Calculations on the Sc-Mn-Ir compound Sc$_2$Mn$_3$Ir (R$\bar{3}$m) with HSE06 (remark: doubtful: it relaxed to a cell whose proportions differ from the given one's by over 8%) yield a formation energy of -0.28 eV per atom.

Calculations on rubidium potassium gold arsenide (RbKAuAs) (P2$_1$/m) with MACE-MPA-0 (machine-learned potential) yield a formation energy of -0.50 eV per atom.

With r2SCAN, we obtain for the Co-Pd-Ni compound CoPdNi$_4$ (Cmmm) (+1.5% biaxial strain in the (001) plane) a lattice constant a of 3.637 Å, a lattice constant b of 10.82 Å, a lattice constant c of 3.503 Å, a density of 9.638 g/cm³, a mean distance to the nearest neighbour of 2.468 Å and a shortest distance from Co to its first shell of neighbours of 2.525 Å.

With PBEsol, we obtain for HfZrGeP (R3m) (remark: without LO-TO splitting) a highest zone-center phonon of 373 cm⁻¹.

With PET-OMAD-S (machine-learned potential), we obtain for InGa3AsBi3 (R3m) a shear modulus (Hill average) of 15.13 GPa, a Young's modulus (Hill average) of 40.42 GPa, an elastic constant C11 of 61.75 GPa, an elastic constant C12 of 30.04 GPa, an elastic constant C13 of 27.43 GPa and an elastic constant C33 of 78.06 GPa.

With rVV10, we obtain for Pt2 S2 Se4 Zr1 (Cm) (remark: without LO-TO splitting) a highest zone-center phonon of 340 cm⁻¹.

Calculations on Cd3 Hg1 Se3 Te3 Zn2 (Cm) with HSE06 yield a density of 5.943 g/cm³, a mean distance to the nearest neighbour of 2.600 Å, a lattice constant a of 19.21 Å, a lattice constant b of 4.396 Å, a lattice constant c of 8.748 Å and a β of the conventional cell of 103.0 °.

With r2SCAN, we obtain for Ca5MgSe6 (Cm) a highest zone-centre vibration of the computed cell of 258.1 cm⁻¹ and an energy of mixing from MgSe and CaSe in the F-43m structure of 13.52 meV/atom.